Simulation summary

compound	space group	case	functional	result
AlGaO3	#8	-	PBEsol	mean distance from Ga to its 4 nearest neighbours 1.890 Å
GaAlIn2Sb2As2	#7	m/n superlattice, m = 2, n = 2	PBEsol	mean distance from Ga to its 4 nearest neighbours 2.596 Å; mean distance from Al to its 4 nearest neighbours 2.612 Å